Calculated properties

| formula | symmetry | method | density of states at the Fermi energy [per eV per atom] |
|---|---|---|---|
| NiSn₂ | Fm3̄m, No. 225 | r2SCAN meta-GGA | 0.37 |
| Mn₂Cm₂O₇ | Fd3̄m, No. 227 | r²SCAN+U | 0.020 |